Calculated properties

When SiH3(NMe2) adsorbed on bare Co(0001) (coverage 1.19 per nm², intact) is calculated with r2SCAN+rVV10 (remark: partly dissociated, with a bond stretched by over 18%; at best metastable, as a reacted form is lower in r2SCAN+rVV10), the closest bonding distance of adsorbate Si to surface Co is 2.23 Å, the closest bonding distance of adsorbate N to surface Co is 2.16 Å, the closest bonding distance of adsorbate H to surface Co is 1.57 Å, the largest Δd(Si-H) on adsorption is 0.302 Å, the largest Δd(Si-N) on adsorption is 0.086 Å and the largest Δd(C-N) on adsorption is 0.021 Å.